{"formula": "Mo5SiAs2", "sg": "I4/mcm, #140", "xc": "r2SCAN", "enthalpy of formation [eV per atom]": -0.2}
{"formula": "ferric oxide (Fe2O3)", "sg": "Pnnm, #58", "observed": "Fe2O3 (R-3c): formation enthalpy = -823 kJ/mol (298 K)", "xc": "r2SCAN+U", "enthalpy of formation [eV per atom]": -1.6}
{"formula": "silicon carbide (SiC)", "sg": "R-3, #148", "observed": "SiC (β, cubic, F-43m): formation enthalpy = -65.3 kJ/mol (298 K)", "xc": "r2SCAN", "enthalpy of formation [eV per atom]": 0.1}
{"formula": "Li2MgHfNb2W3O18", "sg": "P3, #143", "xc": "r2SCAN", "enthalpy of formation [eV per atom]": -2.7}